With r2SCAN, we obtain for the (100) surface of BaBi5 in Immm (10.1 Å film) (remark: doubtful) a density of states within about 0.2 eV of the Fermi level of 0.487 states/eV per atom.
With r2SCAN, we obtain for the tetragonal intermetallic Zr3Ag5(110) surface in P4/mmm (4.7-Å-thick slab) a density of states within about 0.2 eV of the Fermi level of 0.701 states/eV per atom.